Computed values

When GaAgSc [Imm2] is calculated with SOGGA, the volume is 17.8 Å³ per atom.

When Co2Pt8ZnCd [I4/mmm] (at 10 GPa) is calculated with HSE06, the volume is 14.3 Å³ per atom.